In₃Ga₃As₅P (Cm) by DFT-r2SCAN (remark: doubtful: it includes the strain energy of another functional's geometry) -> energy of mixing from InGaAs2 and InGaP2 in the R3m structure 9.845 meV/atom